Simulation summary

| Formula | Symmetry | System | Method | Frequency at which the normalised accumulated lattice thermal conductivity reaches 50% [cm^-1] | Frequency at which the normalised accumulated lattice thermal conductivity reaches 90% [cm^-1] |
|---|---|---|---|---|---|
| YCsSe4 | No. 125 | temp. 600 K | r²SCAN+rVV10 | 34 | 95 |
| tetragonal yttrium(III) phosphate | - | temp. 300 K | r²SCAN | 89 | 218 |
| Ca3Cu2O5 | Immm | at 300 K | r²SCAN | 115 | 270 |
| LB4 (Li2B4O7) | No. 110 | temp. 300 K | r²SCAN | 63 | 313 |
| Al2GaInO6 | No. 15 | temp. 600 K | r²SCAN | 67 | 343 |
| Ag2FeAlO4 | P-3m1 | at 600 K | r²SCAN+U | 106 | 310 |
| SmTiO3 | Pnma | at 600 K | r²SCAN+U | 63 | 296 |
| Mo3VSe8 | No. 187 | temp. 300 K | r²SCAN+rVV10 | 67 | 125 |
| Cr2AlGaO6 | No. 146 | temp. 300 K | r²SCAN+U | 95 | 240 |
| FeCr2O4 | I41/amd | at 300 K | r²SCAN+U | 73 | 255 |
| BiPtCe | No. 216 | temp. 600 K | r²SCAN+rVV10 | 38 | 88 |
| V2BiYO8 | No. 119 | temp. 300 K | r²SCAN | 54 | 244 |